Within rSCAN, a rock-salt aluminum arsenide(110) slab (13.0 Å film) is found to have a DOS at E_F of 0.223 states/eV per atom.
A neutral Nb vacancy in NbMo2CN2 [P-6m2] (24-atom cell, from the pure elements) was studied in GGA-PBEsol, where its ΔE_f equals 3.0 eV.
Ga2In6SbAs7 [Amm2] was studied in PET-OMat-S+D3(BJ) (machine-learned potential), where its mean atomic volume equals 28 Å3/atom.
an ordered In0.75Al0.25N(11-20) slab [P3m1] (5.1 Å film) was studied in GGA-PBEsol, where its electron affinity (EA) equals 4.7 eV.
Within r²SCAN, Pb substituting for Hg in CsCl-type LiHg [Pm-3m] (1 in 16) is found to have a substitutional energy of 0.1 eV.
a HfSnO4(010) slab [Cmmm] (10.4 Å film) was studied in GGA-PBE, where its mean NN distance equals 2.035 angstrom, its slab thickness between the outermost nuclei equals 9.610 angstrom and its shortest interatomic distance equals 1.984 angstrom.
an ordered InP0.6As0.4(11-20) slab [R3m] (8.6 Å film) was studied in PBEsol+D3(BJ), where its electron affinity (EA) equals 3.9 eV.
Within HSEsol, Hg2ZnS3 [P3m1] is found to have a calculated widest band gap in the vicinity of the Fermi level of 0.831 eV and a calculated HOMO-LUMO energy gap ΔE_HL of 0.831 eV.
Within PET-MAD-S 1.6 (machine-learned potential), the (001) surface of HfTi4N5 [Immm] (7.6 Å film) is found to have a specific surface energy of 3.1 J/m^2.
Within GGA-PBE, Cd3Hg3S3Te2Se [P31m] is found to have a formation enthalpy of -0.4 eV atom⁻¹.
Within DFT-LDA, ordered Zr0.5Ti0.5N [R-3m] is found to have a DOS within ~0.2 eV of E_F of 0.397 states/eV per atom and a mean Fermi speed of 6.722 10⁵ m/s.
Within GGA-PBEsol, GaAlNSb [P2221] is found to have a mean atomic volume of 18 Å3/atom.